Electrons in Sr2PdO3 (space group Immm) was studied in HSE06 with spin–orbit coupling, where its Seebeck coefficient S at T = 900 K and doping concentration 1e+18 cm⁻³ equals -708 uV/K, its Seebeck coefficient S at T = 900 K and doping concentration 1e+19 cm⁻³ equals -509 uV/K, its Seebeck coefficient S at T = 900 K and doping concentration 1e+20 cm⁻³ equals -311 uV/K and its Seebeck coefficient S at T = 900 K and doping concentration 1e+21 cm⁻³ equals -118 uV/K.
Within DFT (r2SCAN), BaY$_{2}$F$_{8}$ (space group P4/mmm) is found to have an average self-force constant of Ba of 115 N/m, an average self-force constant of Y of 240 N/m and an average self-force constant of F of 96 N/m.
CaSnS$_{2}$F (space group P4/nmm) (temp. 300 K) was studied in r2SCAN+rVV10, where its cutoff frequency for 50% of the phonon heat transport in 100 nm grains equals 107 cm⁻¹ and its cutoff frequency for 90% of the phonon heat transport in 100 nm grains equals 228 cm⁻¹.
Within DFT (r2SCAN), AgZn$_{3}$GaS$_{5}$ (space group P1) (remark: signs depend on the cell's orientation) is found to have a frequency-doubling coefficient d$_{11}$ of -14.5 pm/V, a frequency-doubling coefficient d$_{13}$ of 5.30 pm/V, a frequency-doubling coefficient d$_{12}$ of 5.06 pm/V, a frequency-doubling coefficient d$_{22}$ of -1.69 pm/V, a frequency-doubling coefficient d$_{32}$ of 1.52 pm/V and a frequency-doubling coefficient d$_{23}$ of -0.82 pm/V.